DFT results

## scheelite-type zirconium orthosilicate, biaxially strained by +2.4% in the (001) plane
rigid-ion Morse (force field) results
strain energy per atom: 20.39 meV per atom
half-trace of the in-plane stress tensor (compression negative): 13.03 GPa

## monoclinic Ag1 Cu2 Ir1 [No. 10]
BLYP results
volume: 15.1 Å^3/atom

## tetragonal Co1 Ru5 Ta2 [No. 139], external pressure of 3 GPa
PBEsol results
remark: without LO-TO splitting
highest phonon wavenumber at q = 0 (without LO–TO splitting): 263 1/cm

## orthorhombic Cd5 Se3 Te2 [No. 44], biaxially strained by -1.6% in the (010) plane
HSE06 results
volume: 30.9 Å^3/atom

## tetragonal Al1 In1 N2 [No. 115]
PBEsol+D3 results
calculated VBM–CBM gap: 1.28 eV
expt.: Al0.5In0.5N (alloy, wurtzite, P63mc): optical gap = 2.56 eV (film, sputtered on sapphire, degenerate n-type 10^20-10^21 cm-3, Burstein-Moss shifted)

## tetragonal Pd1 Ru2 Si2 [No. 127]
SevenNet-0 (machine-learned potential) results
stiffness matrix element C44: 40.79 GPa
Poisson's ratio (Hill): 0.404
polycrystalline longitudinal sound velocity: 5.337 km s⁻¹
transverse sound velocity vt of the polycrystalline aggregate: 2.142 km s⁻¹
Debye temperature (elastic): 302.9 K

## tetragonal Cr1 Nb4 W1 [No. 123]
HSE06 results
density of states within about 0.2 eV of the Fermi energy: 0.809 states/eV per atom

## Na2TeO4 [I4/mmm]
HSE06 results
remark: doubtful: two programs disagree under PBEsol
E_f: -1.38 eV atom⁻¹
expt.: Na2TeO4 (phase not stated): formation enthalpy = -1270.7 kJ/mol (298 K)